Calculated properties

monoclinic Ca3WO6 [P2_1/c], holes / HSE06 + SOC (remark: The holes are so heavy that they may hop rather than move in bands, which the calculation assumes) / S at carrier concentration 1e+18 cm⁻³ and T = 300 K 783 uV/K / S at carrier concentration 1e+19 cm⁻³ and T = 300 K 585 uV/K / S at carrier concentration 1e+20 cm⁻³ and T = 300 K 388 uV/K / S at carrier concentration 1e+21 cm⁻³ and T = 300 K 196 uV/K
tetragonal ZnGeP2 [P-4m2] / r2SCAN / average LO phonon energy 46 meV